Computed values

formula; space group; system; method; result; experiment
ZnRb2SiS4; #121; -; r²SCAN+rVV10; "density 3.38 g/cm³; energy above competing phases 56 meV/atom; cohesive energy 3.74 eV/atom"; -
BeMo2GdB5; #194; -; r2SCAN; "shear modulus 203 GPa; Young's modulus 473 GPa"; -
ThRh3CdS2; R-3m; -; PBE; formation energy -0.8 eV/atom; -
Ra2SbBr; #225; -; HSEsol; computed band gap 1.6 eV; -
LuAP; #167; -; HSE06; "computed least direct gap 6.96 eV; density 8.40 g/cm³; energy above competing phases 69 meV/atom"; LuAlO3 (Pnma): density = 8.4 g/cm³ (298 K, Ce-activated)
AgRbPSe3; #12; -; r²SCAN+rVV10; formation energy -0.6 eV/atom; -
Cd2Ir; #123; -; r2SCAN; formation energy 0.0 eV/atom; -
Sc2GaC; P63/mmc; -; r2SCAN; "density 4.12 g/cm³; energy above competing phases 58 meV/atom; states at Fermi level 0.51 per eV per atom"; -
V3O4; #109; element: V; PBEsol+U+V; "mean U by linear response 6.20 eV; mean V to the ligands by linear response 1.16 eV; d share of the valence-band top by PBEsol+U+V 85 %"; -
strontium tungstate; #180; -; HSE06; computed band gap 6.2 eV; -
half-Heusler BiPdLa; -; -; HSE06; volume 27 Å³/atom; -
Ag3VO4; R-3; -; r2SCAN; computed least direct gap 1.16 eV; -
LaLi; #187; -; PBE; "density 3.99 g/cm³; energy above competing phases 147 meV/atom; cohesive energy 2.77 eV/atom; states at Fermi level 0.97 per eV per atom"; -
Al3AsO6; #148; -; r²SCAN+rVV10, from the elastic constants; "longitudinal sound speed of a polycrystal 6.04 km/s; shear sound speed of a polycrystal 3.54 km/s; Debye temperature from the elastic constants 423 K"; -
Mn2LiRbP2; #164; -; r²SCAN+rVV10; "density 3.60 g/cm³; energy above competing phases 65 meV/atom; cohesive energy 3.39 eV/atom"; -
TcThB4; #65; -; r2SCAN; "shear modulus 189.4 GPa; Young's modulus 448 GPa"; -